Simulation summary

Compound, Symmetry, System, Method, Remark, Result
amorphous ternary oxide containing gallium and zinc in a mole ratio of 1 to 1, -, "Zn atom (bonded to 5 O; 3.78 Å from the defect) at an O vacancy holding two H (charge +2; as one H on metal and a hydroxyl; the missing O was bonded to 2 Ga and 1 Zn; nearest metals Ga at 1.8 Å, Zn at 2.2 Å, Ga at 2.9 Å, Zn at 3.1 Å and Ga at 3.2 Å)", LAK on r2SCAN geometries, such values missed their lab check; a learned potential made the glass, ⁶⁷Zn C_Q 19.0 MHz
H2* → 2 H* on Al/Ir-terminated IrAl(110) at 8.8 Cl nm⁻² precoverage, -, 1.02 nm² cell, r2SCAN+rVV10//rev-vdW-DF2, "the same calculation in rev-vdW-DF2 missed its lab check on clean surfaces' barriers; the surface itself rearranges; the barrier may be too low, as DFT didn't follow the whole path", reverse Ea relative to isolated adsorbed products 1.95 eV
clean Si(100)-p(2×2) with buckled dimers, -, "band of the symmetric N-C stretch of CH3 bonded to N (the lower in wavenumber of 2 such; one mode per cell) at the reacting site after the step HfCp(NMe2)3 → Hf(C5H5)(NMe2)2* + NMe2*, 1.2 nm² cell", PBEsol, not checked against measurements; the product may have lower forms, IR intensity per cell with the field normal to the surface 2.0 km/mol
first transition state in the aqueous cleavage of the Si-O bond of Si(CH2OH)(OH)2-OSiH3 (a cluster model of a low-k film or a silane's monolayer) by OH⁻, -, "3 further explicit waters, etchant at 1 mol/L, associative path; at this point: Si-O forms and H transfer", B3LYP-D4/C-PCM, -, Si–O distance to the leaving group 1.676 angstrom; magnitude of the imaginary vibrational frequency 163 cm-1; forming Si–O bond distance 2.371 angstrom; ∠(incoming group···central atom–leaving group) 176 degrees
a regular Ge-Ge bond with added H near the interface of GeO2 on Ge(001), -, 1.1 Å into the Ge from interface 1, TASK, one site in one model; shallow levels aren't counted; the passivant doesn't stay bonded at the defect; the defect moves or rebonds away from this site; includes a wider rearrangement of the stack, defect charge stable across the Ge bandgap -1 e
Hf at the coincidence interface between Ru(0001) and β-Si3N4(0001), -, "one solute atom per 1.58 nm², matched at 25:3 surface cells, rotated by 30°, Si3N4 strained by 2.6% and 2.6%", r2SCAN, "not checked against measurements; an idealized interface, with no sites tried inside the Si3N4; the fracture surfaces are metastable", "fracture-surface segregation energy of a solute in Ru, from a bulk substitutional site to the Ru fracture surface, negative if bound -1.25 eV"
MoN, "Pnma, No. 62", "interstitial Br diffusion, at rest Br takes a site of N and pushes that atom out, in the slowest direction, along [001]", PBEsol + harmonic transition-state theory on rescaled r2SCAN geometries and vibrations, "not checked against measurements; the small cell strains the interstitial, raising its energy; the small cell strains the saddle, raising its energy; the barrier along one axis is at rougher settings; one hop wasn't confirmed by a DFT saddle, so a barrier may be higher; a lower path may have been missed; most of the impurity would be trapped at vacancies, so a measured diffusivity would be lower", log10 of the diffusion coefficient in m²/s at 100 °C -76.0; log10 of the diffusion coefficient in m²/s at 400 °C -45.0; log10 of the diffusion coefficient in m²/s at 800 °C -30.6; activation energy for diffusion from the Arrhenius slope at 400 °C 5.15 eV; log10 of the diffusion pre-exponential factor D0 (m²/s) at 400 °C -6.4
monoclinic HfO2, P21/c, "S on O's site next to Y on Hf's site, charge +3, on the O site with 3 Hf at 2.04 to 2.14 Å", r2SCAN, -, Bader charge of one O atom 4.3 Å from the defect center -1.33 e; Bader charge of one Hf atom 4.5 Å from the defect center 2.66 e; Bader charge of one O atom 4.6 Å from the defect center -1.32 e
a-Al2O3 (7.2 OH/nm²), -, "C atom (bonded to 3 H and N; one of 4 alike) of intact adsorbed W(NtBu)2(NMe2)2, coverage 0.45 per nm²", PBEsol ΔSCF on r2SCAN+rVV10 geometries, "its lab check passed, but had no case like this; one small patch, and a learned potential made the glass; the surface is metastable, as it has a lower form; at best metastable, as a reacted form is lower", "C 1s binding energy (referenced to the vacuum level of the adsorbate-free surface, calibrated to one measured line) 289.94 eV"
bare AlN(10-10), -, "band of the antisymmetric C-H stretch of CH3 bonded to N (the highest in wavenumber of 3 such; one mode per cell) at the reacting site after the step Hf(NMe2)4 → Hf(NMe2)3* + NMe2*, 0.9 nm² cell", rev-vdW-DF2, the product may have lower forms, mean bond distance of the stretching bonds 1.100 angstrom
Br-terminated Ge(100)-(2×1) (one Br per dimer atom), -, "etch step (*Ge)2(*GeBr)GeBr + H(g) → (*Ge)(*GeBr)GeHBr + *Ge• (H• breaking the Ge-Ge back bond), 1.28 nm² cell", r2SCAN+rVV10, -, length of the newly formed Ge–H bond in the product 1.54 angstrom
"Si0.5Ge0.5(100)-(2×1), with one H on each dimer atom", -, "C atom (in C9H21O3Ti; bonded to 3 H and C; one of 6 alike) of the adsorbed product of the step Si-H* + Ti(OiPr)4 → Si-Ti(OiPr)3* + iPrOH, coverage 0.82 per nm²", r2SCAN ΔSCF on r2SCAN+rVV10 geometries, not checked against measurements; one random arrangement of the alloy; the product may have lower forms, core-level C 1s binding-energy shift (relative to C bonded to 3 H and C in gaseous Ti(OiPr)4) -0.30 eV; initial-state part of the C 1s shift (relative to C bonded to 3 H and C in gaseous Ti(OiPr)4) 0.77 eV; final-state (screening) part of the C 1s shift (relative to C bonded to 3 H and C in gaseous Ti(OiPr)4) -1.07 eV
a-InGaZnO (In:Ga:Zn = 2:1:3), -, "O atom (bonded to 2 Ga and 1 Zn at 1.82 to 1.97 Å), defect-free, quenched sample 6", r2SCAN, such values missed their lab check; a learned potential made the glass, ¹⁷O quadrupole coupling constant (C_Q) 5.30 MHz; η (EFG) 0.43
single Ni atom adsorbed at the B step edge (triangular microfacet) of Au(111), -, -, transition-state theory on RPBE with r2SCAN+rVV10's prefactor, "the same calculation in r2SCAN+rVV10 missed its lab check on barriers; the adatom is metastable, as it's lower once it enters or rearranges the surface", step-down hop rate per path at 25 °C 19000 s⁻¹; step-down hop rate per path at 100 °C 880000 s⁻¹; step-down hop rate per path at 250 °C 6.7e+07 s⁻¹; step-down hop rate per path at 400 °C 7.4e+08 s⁻¹
elementary step (CH3)2NNH2* → CH3N(CH2)NH2* + H* on CO-covered Ir(111) with 7.8 preadsorbed CO per nm², -, 1.03 nm² cell, r2SCAN+rVV10//rev-vdW-DF2, "the same calculation in rev-vdW-DF2 missed its lab check on clean surfaces' barriers; the layer rearranges into a higher form than its reference, and a lower one may exist", "intrinsic activation energy of the surface step, from the adsorbed reactant 1.09 eV; difference in gas-referenced transition-state energy between the covered and clean surfaces (covered − clean) 0.94 eV"
pristine GaAs(110), -, "F atom (in F5W; bonded to W; F-W 1.87 Å) of the adsorbed product of the step WF6 → WF5* + F*, coverage 0.74 per nm²", PBEsol ΔSCF on r2SCAN+rVV10 geometries, "not checked against measurements; the product may have lower forms; less sure, as electrons probably drifted into a level that the hole pulls down", F 1s core-electron binding energy shift (ΔCEBE) relative to F bound to W in an isolated WF6 molecule -3.97 eV